First-principles data

With DFT-r2SCAN, we obtain for a Ga atom (bonded to 4 O; 2.68 Å from the defect) at an O vacancy with two H 2.7 and 4.2 Å away (charge +2; as one H on metal and a hydroxyl; the missing O was bonded to 3 Ga; the metals nearest to the vacant site are Ga at 2.0 Å, Ga at 2.1 Å, Ga at 2.4 Å, Ga at 2.8 Å and Ga at 3.4 Å) in amorphous Ga-Zn mixed oxide with a molar Ga-to-Zn ratio of 5:1 (remark: such values missed their lab check; a learned potential made the glass) a NQCC C_Q for Ga-71 of 16.0 MHz and an electric field gradient asymmetry parameter of 0.74.

With r²SCAN with a full core hole, we obtain for an O atom (neighbours Zn at 1.88 Å (which has 3 O), Ga at 1.94 Å (4 O), Zn at 2.13 Å (5 O), Zn at 2.15 Å (4 O); 2.12 Å from the defect) at an O vacancy (charge +2; the missing O was bonded to 4 Zn; nearest metals Zn at 1.9 Å, Zn at 2.0 Å, Zn at 2.3 Å, Zn at 2.4 Å and Ga at 2.9 Å) in amorphous Ga-Zn mixed oxide with a molar Ga-to-Zn ratio of 1:5 (1 eV broadening, energy scale calibrated to ZnO's measured peak) (remark: such values missed their lab check; a learned potential made the glass) a photon energy at which the O K-edge absorption cross section first reaches 0.25 Mb of 532.13 eV, a center of gravity of the O K-edge absorption from 528 to 548 eV of 538.44 eV, an oxygen K-edge absorption peak energy (1st of 2 peaks) of 535.7 eV and an E_peak (O K-edge XAS, 2nd of 2 peaks) of 542.2 eV.

With DFT (LDA), we obtain for (Nd, Al) co-substituted perovskite BaTiO3 (1 Nd on Ba sites and 1 Al on Ti sites per 8 formula units) (one quasi-random cell, stress-free, space group R3m, pseudocubic axes a ≤ b ≤ c, single domain at 0 K and fixed strain) (remark: the same calculation in r2SCAN+rVV10 missed its lab check; the cell is polar, so this may be a frozen ferroelectric's response) an orientationally averaged static dielectric constant of 152, a static dielectric constant along a of 152, an ε_b(0) of 152 and a static k value in the c direction of 152.

With DFT-HSE06, we obtain for interstitial O near the interface of Al2O3 on GaN(0001) (0.0 Å into the GaN from interface 2, the N face, (000-1), of GaN against Al2O3, bonded to 3 Ga at charge +2, bonded to 3 Al at charge -2) (remark: one site in one model; includes a wider rearrangement of the stack; the defect moves or rebonds away from this site; its depth differs with its charge; this method missed its lab check) a +2/0 trap level above the GaN valence band edge of 1.35 eV, a trap level (+2/0) below E_C of GaN of 1.86 eV, an E_t − E_v (+2/0), a-Al2O3 of 2.79 eV and a (+2/0) charge transition level below the CBM of amorphous Al2O3 of 2.65 eV.

With PBE0-D3(BJ)//ωB97X-D3(BJ), we obtain for gaseous Ni(tmeda)(C2H5)Cl (tmeda: tetramethylethylenediamine) (remark: a ground state's spin is unsure) a singlet–triplet gap (E_S − E_T) of 8.0 kJ/mol.

Calculations on palladium incorporated on the germanium sublattice (Pd_Ge) in rutile GeO2 (P4_2/mnm, tetragonal) (charge -1, spin 1/2, about C2h symmetry, nucleus: O with 3 Ge at 1.84 to 1.90 Å, 4.4 Å from the atom with the most spin, mean of 2 alike) with DFT-HSE06 yield a ¹⁷O Fermi contact term of -19.1 MHz, a ¹⁷O anisotropic hfi parameter (A∥ − a)/2 of -1.89 MHz, a ¹⁷O quadrupole coupling constant of 7.57 MHz, an asymmetry parameter η of 0.07, a net unpaired spin inside the atomic Voronoi polyhedron of 0.012 electrons and a N_s↑ − N_s↓ in the atom's PAW sphere of 0.002 electrons.

Calculations on the band of the antisymmetric N-H stretch of weakly hydrogen-bonded NH2 bonded to Hf and Si (the higher in wavenumber of 2 such; one mode per cell) at the reacting site after the step N-HfCl2(NH2)* + NH3 → N-HfCl(NH2)2* + HCl (earlier: HfCl4 binds at N-H and loses Cl as HCl, then NH3 replaces the grafted group's Cl with NH2, releasing HCl) on β-phase Si3N4 (0001) surface with areal densities of 6.0 NH2/nm² and 6.0 NH/nm² (1.5 nm² cell) with rev-vdW-DF2 (remark: the product may have lower forms) yield a bond length averaged over the stretching bonds of 1.021 Å.

Calculations on atomic O adsorbed on Ir(111) precovered with 1.9 hfac per nm² (1.61 nm² cell, hfac: hexafluoroacetylacetonate) with rev-vdW-DF2 yield a Bader charge on the adsorbate (net) of -0.75 e, a Δφ on adsorption of 0.04 eV and a maximum harmonic vibrational wavenumber of the adsorbate of 495 cm-1.

With one-shot HSE06 on r²SCAN+rVV10 orbitals and geometries, we obtain for a self-supporting (101)-cut sheet of tetragonal anatase (I41/amd) TiO2 made up of 6 layers of cations (2×1 cell, bare, doped with 1 Ge for Ti per 39 Å² cell, dopants in the middle layers) (remark: not checked against measurements) a solution energy (taking up rutile GeO2 and giving off rutile TiO2) of 0.394 eV per Ge.

Calculations on a surface Mo atom (bonded to 10 Mo, and to N of the adsorbate; 0.1 Å above the adsorbate-free surface's top heavy atom) beside intact adsorbed HNEtMe on Mo(110) (clean surface) (coverage 0.89 per nm²) with PBEsol ΔSCF on r²SCAN+rVV10 geometries (remark: its lab check passed, but had no case like this) yield a binding energy of the Mo 3d5/2 photoemission line (zero at the Fermi level, calibrated using one measured line) of 227.81 eV and a Mo 3d5/2 BE shift from the substrate signal of -0.08 eV.

With r²SCAN+rVV10, we obtain for the band of the symmetric Hf-O stretch of O bonded to C and Hf (mixed with the O-C stretch of CH3 bonded to O; one mode per cell) at the reacting site after the step O-Hf(OMe)3* + H2O → O-Hf(OH)(OMe)2* + MeOH (earlier: Hf(OMe)4 monomer binds at O-H and loses OMe as MeOH) on low-cristobalite SiO2(101) (single-silanol coverage: 4.9 nm⁻²) (1.6 nm² cell) (remark: such values missed their lab check in r2SCAN+rVV10; the product may have lower forms; less sure, as it couples to atoms that were held) a harmonic vibrational frequency of 507 cm-1 and a harmonic frequency ω of the deuterated analog (D for H) of 477 cm-1.

With r²SCAN+rVV10//rev-vdW-DF2, we obtain for the reaction MoF2* + H* → MoF* + HF* on Mo/Si-terminated tetragonal MoSi2(110) (remark: this method puts whole depositions too far uphill) a ΔE of reaction with adsorbates at infinite separation of 1.43 eV.

Calculations on the prereaction complex for the ligand exchange AlHCl2(g) + BH3(g) → AlH2Cl(g) + BH2Cl(g) (singlet) with ωB97X-D3(BJ) yield a relative entropy at 298 K and 1 bar (vs. separated reactants) of -144.2 J/(mol K), a r(Al–B) for the extra bond linking the two reactants of 2.13 Å, an order of the additional aluminum-boron bond between the two reacting species from Mayer analysis of 0.42, a r(H–B) for the extra bond linking the two reactants of 1.29 Å, an order of the additional hydrogen-boron bond between the two reacting species from Mayer analysis of 0.51 and a sum of Hirshfeld charges on the atoms of the first reactant of 0.15 e.

Calculations on the added Fe atom (originally bonded to 4 Fe) carrying 1 hfac on Fe(110) with one atom added on the surface (1.44 nm² cell) with r²SCAN+rVV10 yield a Bader partial charge on the iron atom of 0.47 e, a summed ligand Bader charge of -2.02 e, an outward movement of the Fe atom of 0.07 Å, a bond length from the Fe atom to its nearest bonded surface atom of 2.28 Å and a number of surface atoms still bonded to the Fe atom of 3.

With HSE06 on r²SCAN geometries, we obtain for a Zn atom (bonded to 5 O; 3.44 Å from the defect) at interstitial H (charge -1; as H on metal; nearest metals Zn at 1.6 Å, In at 2.2 Å, Zn at 2.6 Å, Ga at 2.7 Å and Ga at 3.1 Å) in amorphous In-Ga-Zn oxide (In:Ga:Zn = 1:3:6) (remark: such values missed their lab check; a learned potential made the glass; usually not the lowest form at this charge; includes a lasting rearrangement of the glass) a ⁶⁷Zn quadrupole coupling constant (C_Q) of 12.5 MHz.

With ωB97X-D3(BJ), we obtain for the prereaction complex for the ligand exchange W(CH3)3Cl3(g) + Al(CH3)3(g) → W(CH3)4Cl2(g) + Al(CH3)2Cl(g) (singlet) a relative entropy at 298 K and 1 bar (vs. separated reactants) of -174.3 J/(mol K) and a sum of Hirshfeld charges on the atoms of the first reactant of 0.27 e.